Compound; Space group; Case; Functional; Remark; Result; measured
In2Ga2SSe3; P3m1; -; r²SCAN+D3(BJ)-ATM; -; direction-averaged hole mass m_h (harmonic mean) 0.307 mₑ; -
NiPSe3; R3; -; r²SCAN+rVV10; -; "direction-averaged hole mass m_h (harmonic mean) 1.158 mₑ; maximum spin magnetic moment on a single atom 1.290 μB"; -
LaY5O9 (lanthanum yttrium oxide); Cm; -; PBE; doubtful; direction-averaged hole mass m_h (harmonic mean) 3.776 mₑ; -
AlB3N3P; Cm; -; PBEsol; doubtful; direction-averaged hole mass m_h (harmonic mean) 0.391 mₑ; -
BaMgC2O6; R-3m; +0.75% biaxial strain in the (10-10) plane; PBE+D3; -; direction-averaged hole mass m_h (harmonic mean) 1.919 mₑ; -
rhombohedral LaFeO3; R-3c; -3% biaxial strain in the (0001) plane; PBE; -; "direction-averaged hole mass m_h (harmonic mean) 0.543 mₑ; maximum spin magnetic moment on a single atom 3.677 μB; E(ε) − E(0) 23.85 meV atom⁻¹; average in-plane stress (tensile positive) -10.35 GPa"; unstrained LaFeO3 (Pnma): ordered moment 4.6 μB (for Fe)
calcite-type GaBO3; -; +2.4% biaxial strain in the (0001) plane, other dimensions held; PBEsol; doubtful; direction-averaged hole mass m_h (harmonic mean) 1.421 mₑ; -
RbKBrI; P4/mmm; +3.6% biaxial strain in the (001) plane; PBE; -; "direction-averaged hole mass m_h (harmonic mean) 1.415 mₑ; E(ε) − E(0) 8.776 meV atom⁻¹; average in-plane stress (tensile positive) 0.795 GPa"; -
Sr2BiTaO6 (strontium bismuth tantalum oxide); Pmm2; at 8 GPa; vdW-DF2; doubtful: it relaxed to a cell whose proportions differ from the given one's by over 8%; direction-averaged hole mass m_h (harmonic mean) 1.097 mₑ; -
WMoSe4 (tungsten molybdenum selenide); P-6m2; +2% biaxial strain in the (0001) plane, other dimensions held; LDA; -; direction-averaged hole mass m_h (harmonic mean) 0.805 mₑ; -
Ga2Al5BN8; P3m1; -; PBE; -; direction-averaged hole mass m_h (harmonic mean) 0.728 mₑ; -
Ge5STe4; Cm; -; PBE; -; direction-averaged hole mass m_h (harmonic mean) 0.259 mₑ; -